DFT (LDA) run on MnTe (space group Fm-3m), at 3 GPa finished: calculated E_gap = 0.00 eV [expt.: MnTe (P63/mmc) at ambient pressure: band gap 1.3 eV (approximate)]
DFT-PBE run on L11 NiCu (remark: doubtful) finished: net magnetization = 0.10 μB per atom
DFT-PBEsol run on rhombohedral FeLa2BiO6 (space group R-3, rhombohedral), +1.6% uniaxial strain along [1-100] finished: average volume per atom = 14.4 Å³ per atom
DFT-PBEsol run on InGa2Sb3 (space group P3m1) (remark: without LO-TO splitting) finished: highest-frequency Γ mode without LO–TO splitting = 206 cm^-1
MACE-MPA-0 (machine-learned potential) run on tetragonal Ca2TiNbO6 (space group P4/mmm, tetragonal) finished: average volume per atom = 12.5 Å³ per atom
DFT-PBEsol run on ZrSi2O6 (space group C222) finished: density = 2.632 g/cm3, mean nearest-neighbour distance = 1.655 Å, lattice parameter a = 5.175 Å, b lattice parameter = 9.896 Å, unit-cell edge length c = 5.997 Å, mean distance between the zirconium site and the 4 closest atoms = 1.945 Å
DFT-PBEsol run on K4SnTe4 (space group P-43m) (remark: without LO-TO splitting) finished: highest-frequency Γ mode without LO–TO splitting = 183 cm^-1
PET-OMat-S+D3(BJ) (machine-learned potential) run on GeSi3O8 (space group C2), -0.75% biaxial strain in the (001) plane finished: average volume per atom = 13.8 Å³ per atom
DFT (LDA) run on filled skutterudite EuRu4P12 finished: largest single-site spin moment (m_max) = 6.564 μ_B
Stillinger-Weber (force field) run on WSe2, sheet, +2% biaxial strain in its plane finished: strain energy per atom = 11.64 meV/atom, avg. in-plane σ2D (tension > 0) = 2.872 N/m
DFT-PBE run on monoclinic ordered Cd0.625Zn0.375Te (space group Cm, monoclinic) finished: formation enthalpy = -0.45 eV atom⁻¹
rigid-ion Morse (force field) run on orthorhombic ordered BaZr0.5Ti0.5O3 (space group Amm2, orthorhombic) finished: average volume per atom = 13.8 Å³ per atom
PET-MAD-S 1.6 (machine-learned potential) run on ZnI2O6 (space group P21), +1.5% biaxial strain in the (001) plane finished: strain energy per atom = 1.264 meV/atom, mean in-plane stress (negative in compression) = 0.891 GPa
PBE+U run on tetragonal ordered W0.5Mo0.5O3 (space group P4mm, tetragonal) finished: calculated E_gap = 0.19 eV
DFT-PBEsol run on Na2PdC2 (space group P-3m1) finished: electron effective mass = 0.21 m_0
DFT-PBE run on rhombohedral ordered Ba0.5Sr0.5NbO3 (space group R-3m, rhombohedral), on the lattice of BaSrTi2O6 finished: density of states N(E) averaged over approximately EF ± 0.2 eV = 0.214 states/eV per atom
DFT-PBEsol run on hexagonal HfTaNi6 (space group P-6m2, hexagonal), +2% biaxial strain in the (11-20) plane, other dimensions held finished: mean nearest-neighbour distance = 2.507 Å, d_min(Ta–first shell) = 2.566 Å, distance from tantalum to the furthest atom in its first coordination sphere = 2.657 Å
PET-OMAD-S (machine-learned potential) run on tetragonal Cu4HfS4 (space group I-42m, tetragonal) finished: VRH shear modulus G = 35.33 GPa, isotropic Young's modulus in the Voigt–Reuss–Hill (VRH) scheme = 93.07 GPa, c11 = 135.2 GPa, c12 = 56.13 GPa, c13 = 66.47 GPa, c33 = 115.5 GPa
DFT-PBEsol run on trigonal CuInO2 (space group P3m1, trigonal), at 4 GPa finished: density of states N(E) averaged over approximately EF ± 0.2 eV = 0.434 states/eV per atom, average electron speed at the Fermi level = 1.917 10⁵ m/s
LDA (VWN) run on rhombohedral PtNi3Pb4 (space group R3m, rhombohedral) finished: density of states N(E) averaged over approximately EF ± 0.2 eV = 0.535 states/eV per atom
DFT-PBEsol run on monoclinic ordered In0.4Ga0.6N (space group C2, monoclinic), -1% uniaxial strain along [010] finished: hole effective mass (harmonic mean over directions) = 0.207 m_0, strain energy per atom = 0.558 meV/atom
HSE06@PBE run on rhombohedral KAgBrI (space group R3m, rhombohedral), at 1.5 GPa finished: calculated E_gap = 3.31 eV
PBE+U run on EuYGaSi3 (space group Pnma) finished: largest single-site spin moment (m_max) = 6.670 μ_B
vdW-DF2 run on trigonal HfPI (space group P3m1, trigonal) finished: formation enthalpy = -1.04 eV atom⁻¹
WC run on orthorhombic Hf3NbO8 (space group Amm2, orthorhombic), -3% uniaxial strain along [010] finished: calculated E_gap = 0.00 eV
DFT-PBEsol run on rhombohedral MgZn5O6 (space group R3, rhombohedral) finished: hole effective mass (harmonic mean over directions) = 0.567 m_0
DFT-r2SCAN run on Sr4FeNbO8 (space group Cmmm) finished: net magnetization = 0.00 μB per atom
DFT-PBEsol run on FeNi (space group Pm-3m), on the lattice of FePd finished: mean nearest-neighbour distance = 2.597 Å, mean distance between the nickel site and the 8 closest atoms = 2.597 Å
MACE-MPA-0 (machine-learned potential) run on orthorhombic LuAlHfO5 (space group Amm2, orthorhombic) finished: formation enthalpy = -3.47 eV atom⁻¹
DFT (LDA) run on Sc3GaO6 (space group R3), +1.2% uniaxial strain along [1-100] finished: average transverse strain = -0.418 %
DFT (LDA) run on YCu (space group Pm-3m), at 2 GPa finished: average volume per atom = 18.9 Å³ per atom
SCAN run on hexagonal TaMoPt2Se8 (space group P-6m2, hexagonal) finished: density of states N(E) averaged over approximately EF ± 0.4 eV = 0.504 states/eV per atom